SnPb2STe2 (C2/m); HSE; calculated lowest direct band-gap energy E_dir: 0.432 eV